First-principles data

| crystal | system | method | remark | molecular E_ads, negative for exothermic adsorption [eV] |
|---|---|---|---|---|
| methyl-functionalized amorphous SiO2 (model of SiOCH) with 2.8 Si-CH3/nm² and 1.4 OH/nm² | trimethylaluminium adsorbed, 1.45 nm² cell | r2SCAN+rVV10 | not checked against measurements; one patch of a glass that a learned potential made; the slab may have a lower form | -1.02 |
| clean tungsten (110) surface | phenylphosphonic acid adsorbed, 1.13 nm² cell | rev-vdW-DF2//r2SCAN+rVV10 | this method missed its lab check on desorption | -3.86 |